DFT results

According to r2SCAN, a Zn atom (bonded to 4 O; 3.91 Å from the defect) at an O vacancy holding one H (charge +1; as H on metal; the missing O was bonded to 1 In, 1 Ga and 1 Zn; nearest metals In at 1.9 Å, Ga at 2.3 Å, Zn at 2.4 Å, In at 2.8 Å and In at 3.4 Å) in amorphous InGaZnO4 (remark: such values missed their lab check; a learned potential made the glass) has a ⁶⁷Zn quadrupolar coupling constant C_Q of -14.6 MHz and a quadrupole asymmetry parameter η of 0.81.
At the rev-vdW-DF2//r²SCAN+rVV10 level, the reaction 1/2 H2(g) → H(surface) on H adsorbed on clean Cu(100), coverage 23.7 nm⁻² (1.01 nm² cell) (remark: r2SCAN+rVV10 missed its lab check; a rebuilt layer, which a real surface needn't reach) shows an average ΔE of reaction over the coverage range from zero to the present coverage of 0.05 eV and an average ΔE of reaction over the coverage range from 15.8 per nm² to the present coverage of 0.26 eV.
At the CCSD(T)//ωB97X-D3(BJ) level, the gas-phase dissociative ionization e⁻ + GeH2(iPr) → GeH(iPr)⁺ + H + 2 e⁻ (remark: not checked against measurements) shows a thermodynamic threshold energy at 0 K of 10.47 eV.
At the r²SCAN+rVV10 level, the etch step (*Si)2(*SiH)SiH + HF(g) + NH3(g) → (*Si)2(*SiH)SiF + H2(g) + NH3(g) (HF replacing H, with NH3 as the proton's relay) on dimer-reconstructed Si(100)-(2×1) surface with each dimer atom capped by one H (1.18 nm² cell) (remark: the saddle covers only a later part of the step) shows a lower bound for the TS imaginary mode (magnitude) of 647 1/cm.
According to BEEF-vdW on rev-vdW-DF2 geometries, an ordered monolayer of the sulfonic acid C18H38O3S (R-SO3H → RSO3* + ½ H2, R = octadecyl) on clean ruthenium (0001) surface (3.17 molecules per nm², 1 per cell) (remark: this kind of calculation missed its lab check; such changes were mostly too negative) has a work-function modification Δϕ due to the coating of -2.27 eV.
According to transition-state theory on ωB97M-V//r²SCAN+rVV10, the reaction O-HfCl3* + H2O → O-HfCl2(OH)* + HCl (co-reactant's ligand exchange; following O-H* + HfCl4 → O-HfCl3* + HCl; the grafted Hf is bonded to one O and one OH of the surface) on α-cristobalite SiO₂(101) surface with a single-silanol density of 4.9 nm⁻² (1.63 nm² cell) (remark: r2SCAN+rVV10 missed its lab check on barriers; the products lie above the transition state) has a common logarithm of the rate constant in s⁻¹ for the adsorbed reactant to cross the barrier at 400 °C of 6.8.
According to PBEsol ΔSCF on r²SCAN geometries, the point defect Pb_Hf in monoclinic HfO₂ (charge -2, atom: Pb with 7 O at 2.25 to 2.55 Å, part of the defect) (remark: such values missed their lab check, which had only other elements; the frozen core may make Pb's shifts too large) has a Pb 4f core-level binding energy shift relative to substitutional Pb on the Hf site in charge state 0 of -1.66 eV.
According to r²SCAN+rVV10, O3 adsorbed on amorphous Al2O3 with 7.2 F per nm² (coverage 0.90 per nm², intact) (remark: the gap nearly closes, so it's sensitive to the cell and method; one small patch, and a learned potential made the glass; the surface is metastable, as it has a lower form) has a surface deformation energy of 0.16 eV, a ΔE_def of the adsorbate of 0.03 eV, a ΔE_int of the deformed adsorbate and slab of -0.98 eV, a nonlocal correlation contribution to the adsorption energy (dispersion) of -0.16 eV, an adsorption ΔZPE of 0.06 eV and a highest-frequency harmonic mode of the adsorbate of 1258 1/cm.
At the r2SCAN level, the point defect Nb_Ge in zinc-blende GeSi shows a Bader charge of the Nb atom in charge state +1 of 0.87 e, a Bader charge of the Nb atom in charge state 0 of 0.88 e and a Bader charge of the Nb atom in charge state -1 of 0.82 e.
At the ωB97M-V//PBE0-D3(BJ) level, the gas-phase reaction MoO3 → MoO2 + O (remark: not checked against measurements) shows a bond dissociation enthalpy at 298 K of 556.0 kJ/mol, a Gibbs energy change on reaction at 298 K and 1 bar of 510 kJ/mol, a Gibbs energy change on reaction at 500 K and 1 bar of 479 kJ/mol and a Gibbs energy change on reaction at 700 K and 1 bar of 448 kJ/mol.
According to HSE06 on r²SCAN geometries, a Zn atom (bonded to 4 O; 3.62 Å from the defect) at interstitial H (charge +1; as a hydroxyl; nearest metals Ga at 2.4 Å, Zn at 2.4 Å, Ga at 2.6 Å, In at 2.9 Å and Ga at 3.1 Å) in amorphous oxide with a metal composition of In:Ga:Zn = 1:3:6 (remark: such values missed their lab check; a learned potential made the glass) has a ⁶⁷Zn quadrupolar coupling constant C_Q of 29.8 MHz.
According to PBE0-D3(BJ)//ωB97X-D3(BJ), the gas-phase dissociation MoCl3(OEt) → MoCl2(OEt) + Cl (remark: not checked against measurements) has a bond dissociation energy (BDE) at 0 K of 3.40 eV.
At the ωB97M-V/SMD//B3LYP-D4 level, the aqueous cleavage of the Ge-O bond of GeH2(GeH3)-OH (a cluster model of germanium) by HF2⁻ (3 further explicit waters, etchant at 1 mol/L, associative path) (remark: this method missed its lab check; rough, as its top isn't a saddle) shows a ΔG‡ at 25 °C (maximum rise in G from the reactants or any prior minimum) of 54.8 kJ/mol, a log10 of the per-bond transition state theory rate in s⁻¹ at 25 °C in 1 M etchant of 3.2 and a log10 of the bimolecular Eyring rate constant per bond (L mol⁻¹ s⁻¹, 25 °C, dilute limit) of 3.2.
At the CCSD(T) with measured sublimation enthalpies and rev-vdW-DF2's formation energy of the solid level, the reaction 31 NiCp2(g) + 12 SiHCl3(g) + 167 H2(g) → Ni31Si12(s) + 155 C2H4(g) + 36 HCl(g) shows a reaction enthalpy at 298 K of -3.98 eV.
According to rev-vdW-DF2, adsorbed SiH₃ on Mo(111) (remark: this method missed its lab check) has an E_f (vs. SiH₄(g), H₂(g)) of -2.60 eV.